NaLiTe (P-62m), Bi substituting for Te (next to 6 Li and 3 Na), 5.56% Bi by DD-RSH-CAM -> M_tot per cell 1 μB, maximum local spin moment 0.331 μB
Mg2ZrTiO6 (P4mm), In substituting for Ti, 1 in 4 by PBEsol (remark: doubtful: the moment doesn't fit the electron count, so bands are partly filled on this k-mesh) -> M_tot per cell 0.777 μB, maximum local spin moment 0.489 μB
ordered MgSe0.25Te0.75 (R3m, #160), Br incorporated on the Se sublattice, site fraction 1/4 by r²SCAN (remark: doubtful: the moment doesn't fit the electron count, so bands are partly filled on this k-mesh) -> M_tot per cell 0.555 μB, maximum local spin moment 0.019 μB
KZnP (P63/mmc, #194), Sn incorporated on the P sublattice, site fraction 1/8 by r2SCAN+rVV10 (remark: doubtful: the moment doesn't fit the electron count, so bands are partly filled on this k-mesh) -> M_tot per cell 0.556 μB, maximum local spin moment 0.098 μB
elpasolite Rb2NaCrF6, Sr incorporated on the Rb sublattice, site fraction 1/6 by r2SCAN+rVV10 -> M_tot per cell 10 μB, maximum local spin moment 2.954 μB
ordered Mg0.5Cd0.5Te (R3m, #160), Ga incorporated on the Mg sublattice (site 1 of 2), site fraction 1/8 by mBJ (remark: doubtful: the moment doesn't fit the electron count, so bands are partly filled on this k-mesh) -> M_tot per cell 0.557 μB, maximum local spin moment 0.154 μB
Ga8TeSe4S3 (P3m1, #156), neutral Ga antisite on the Se site (site 2 of 4), 48 atoms/cell by mBEEF (remark: doubtful: the moment doesn't fit the electron count, so bands are partly filled on this k-mesh) -> M_tot per cell 0.889 μB, maximum local spin moment 0.163 μB
LiLa2ReO6 (P21/c, #14), neutral O vacancy (site 2 of 3), 40 atoms/cell by r2SCAN+D3(BJ) -> M_tot per cell 10 μB, maximum local spin moment 1.525 μB
Fr2AgInCl6 (Fm-3m), Pb substituting for In, 1 in 4 by PBEsol (remark: doubtful) -> M_tot per cell 0.210 μB, maximum local spin moment 0.023 μB
Cd3HgZn2Se6 (Cm, #8), neutral Cd vacancy (site 2 of 3), 36 atoms/cell by r²SCAN (remark: doubtful: the moment doesn't fit the electron count, so bands are partly filled on this k-mesh) -> M_tot per cell 0.981 μB, maximum local spin moment 0.155 μB
GaPSe4 (P-42c), Sn substituting for Ga, 1 in 4 by r²SCAN -> M_tot per cell 1 μB, maximum local spin moment 0.153 μB
Al8PAs5Sb2 (Cm, #8), neutral Al vacancy (site 3 of 8), 32 atoms/cell by PBEsol (remark: doubtful: the moment doesn't fit the electron count, so bands are partly filled on this k-mesh) -> M_tot per cell 0.635 μB, maximum local spin moment 0.140 μB
half-Heusler LiZnAs, neutral As interstitial, 48 atoms/cell by r2SCAN+D4 -> M_tot per cell 0.989 μB, maximum local spin moment 0.181 μB
zincblende BeS (F-43m, #216), Sb incorporated on the S sublattice, site fraction 1/27 by r2SCAN+rVV10 -> M_tot per cell 1 μB, maximum local spin moment 0.202 μB
Zn2CrAl3O8 (R-3m, #166), neutral Al vacancy, 28 atoms/cell by r2SCAN+rVV10 -> M_tot per cell 3 μB, maximum local spin moment 1.631 μB
ordered Mg0.5Cd0.5Se (P-4m2, #115), Sb incorporated on the Se sublattice, site fraction 1/16 by LDA -> M_tot per cell 1 μB, maximum local spin moment 0.494 μB
BeZn3Se4 (P-43m, #215), Sb incorporated on the Zn sublattice, site fraction 1/12 by WC -> M_tot per cell 1.001 μB, maximum local spin moment 0.231 μB
Mg2Cd3ZnSe6 (Cm), neutral Mg vacancy (site 2 of 2), 36-atom cell by HSE06 (remark: doubtful) -> M_tot per cell 2 μB
InGa2B2As5 (Cm, #8), neutral As vacancy (site 1 of 5), 30 atoms/cell by PBEsol (remark: doubtful: it relaxed to a cell whose proportions differ from the given one's by over 8%) -> M_tot per cell 0.874 μB, maximum local spin moment 0.282 μB
weberite Na2NiFeF7, neutral Kr at an interstitial site, 44 atoms/cell by EV93 (remark: not the ground state) -> M_tot per cell 28 μB, maximum local spin moment 4.183 μB
CsKCl2F2 (I4mm), neutral Cs vacancy, 30-atom cell by r2SCAN+D4 -> M_tot per cell 1 μB, maximum local spin moment 0.118 μB
Sc2TaNbO8 (C2, #5), N incorporated on the O sublattice (site 4 of 4), site fraction 1/32 by r²SCAN -> M_tot per cell 1 μB, maximum local spin moment 0.636 μB
LaYTiO5 (P1, #1), neutral Ti vacancy, 32 atoms/cell by r²SCAN -> M_tot per cell 4 μB, maximum local spin moment 1.162 μB
Mn2Cr3FeO8 (R-3m), neutral Cr vacancy, 28-atom cell by r2SCANh -> M_tot per cell 2 μB, maximum local spin moment 4.170 μB